PET-MAD-S 1.6 (machine-learned potential) run on InScN2 (P3m1) finished: bulk modulus B = 133 GPa